Computed values

crystal; space group; system; method; calculated energy band gap [eV]
YSc2AlN4; Cmmm; +2.4% biaxial strain in the (010) plane; r²SCANh; 1.28
ordered Mo₀.₂₅W₀.₇₅O₃; Pm, #6; biaxially strained by +1.6% in the (001) plane, cell otherwise fixed; SCAN0; 3.35
SrAsH; R3m, #160; -; B3PW91; 1.81
Sn₂CdZnP₃Sb; P1, #1; -; LDA; 0.29
ZrNb3C3; R3m; -; HSE12s; 0.00
Hf2SnPtSe8; P2/m; -; r²SCAN+D3(BJ); 0.00
In₂ZnAg₃; P4/mmm, #123; -; r²SCAN; 0.00
Ga₂In₂AsSb₃; P4̄m2, #115; -; PBEsol; 0.00